Formula & System & Functional & Remark & Effective coordination number of O & Mean bond length of O [Å] \\
\hline
tetragonal (P42/nmc) Hf0.5Zr0.5O2 with La on 12.5% of the cation sites and compensating vacancies on 3.12% of the O sites & clamped to the polar phase's (001) plane at +2% biaxial strain, in its own lowest orientation, one quasi-random Hf14Zr14La4O62 cell & r2SCAN+rVV10 & the tetragonal cell is distorted, and is tetragonal only on average & 3.2 & 2.165 \\
cubic (B1) GaN with 8.33% cation-site Mg and 8.33% anion-site O substitution & σ = 0, single SQS configuration, Ga44Mg4N44O4 & r2SCAN+rVV10 & - & 5.9 & 2.141 \\
Mg-doped m-Hf0.5Zr0.5O2 (P21/c), 6.25 cat% Mg, with 3.12% compensating O vacancies & in-plane lattice fixed to the polar phase's (111) plane at +2% biaxial strain, most stable orientation of this phase, one Hf15Zr15Mg2O62 special quasirandom structure & r2SCAN+rVV10 & - & 3.4 & 2.124 \\
Gd-doped polar orthorhombic Hf0.5Zr0.5O2 (Pca2₁) with Gd on 6.25% of cation sites and charge-compensating vacancies on 1.56% of O sites & in-plane lattice fixed to the polar phase's (111) plane at -3% biaxial strain, most stable orientation of this phase, one Hf15Zr15Gd2O63 special quasirandom structure & r2SCAN+rVV10 & - & 3.4 & 2.119 \\
oxygen-deficient antipolar Pbca ZrO2 with cation fractions of 6.25% Y and 3.12% Ge compensated by vacancies at 1.56% of the oxygen positions & σ = 0, single SQS configuration, Zr29Y2GeO63 & r2SCAN+rVV10 & - & 3.3 & 2.135 \\
non-polar orthorhombic Hf0.5Zr0.5O2 (space group Pbcn) doped with 6.25 cat.% Ti & in-plane lattice fixed to the polar phase's (001) plane at -2% biaxial strain, most stable orientation of this phase, one Hf15Zr15Ti2O64 special quasirandom structure & r2SCAN+rVV10 & - & 2.9 & 2.072 \\
Sc-doped polar orthorhombic Hf0.5Zr0.5O2 (Pca2₁) with Sc on 6.25% of cation sites and charge-compensating vacancies on 1.56% of O sites & in-plane lattice fixed to the polar phase's (001) plane at +3% biaxial strain, most stable orientation of this phase, one Hf15Zr15Sc2O63 special quasirandom structure & r2SCAN+rVV10 & - & 3.3 & 2.145 \\
polar orthorhombic (Pca21) Hf0.5Zr0.5O2 with Co on 9.38% of the cation sites and compensating vacancies on 4.69% of the O sites & stress-free, one quasi-random Zr15Hf14Co3O61 cell & r2SCAN+rVV10 & - & 3.4 & 2.125 \\